DFT results

## tetragonal CuGa2AsTe2 [I-4m2, No. 119]
HSE06 results
phonon thermal conductivity along a at 300 K from the BTE with HSE06 force constants: 13.80 W/mK
BTE-calculated LTC along the b axis at 300 K using HSE06: 13.80 W/mK
component of the lattice thermal conductivity tensor along c at 300 K (DFT-HSE06, BTE): 7.54 W/mK
κ-weighted median phonon MFP (HSE06, BTE, 300 K): 105.9 nm
average isotopically pure lattice thermal conductivity at 300 K (BTE, HSE06): 12.04 W/mK
four-phonon scattering fraction for heat-carrying phonons at 300 K (BTE, HSE06): 14.7 %

## monoclinic scandium oxide fluoride
HSE06 results
phonon thermal conductivity along a at 300 K from the BTE with HSE06 force constants: 5.76 W/mK
BTE-calculated LTC along the b axis at 300 K using HSE06: 7.26 W/mK
component of the lattice thermal conductivity tensor along c at 300 K (DFT-HSE06, BTE): 8.60 W/mK
κ-weighted median phonon MFP (HSE06, BTE, 300 K): 8.7 nm
average isotopically pure lattice thermal conductivity at 300 K (BTE, HSE06): 7.26 W/mK
four-phonon scattering fraction for heat-carrying phonons at 300 K (BTE, HSE06): 8.1 %